Calculations on LuPd₃ (Pm-3m) with r²SCAN yield a magnetic moment per atom of 0.00 μB per atom.